Formula, Case, Method, Remark, C_Q (e²qQ/h) of ¹⁷O [MHz]
non-crystalline In-Zn oxide of metal composition In:Zn = 1:1, "O atom (bonded to 1 In and 3 Zn at 1.92 to 2.27 Å), defect-free, melt-quenched sample 6", LAK on r²SCAN geometries, such values missed their lab check; a learned potential made the glass, -2.88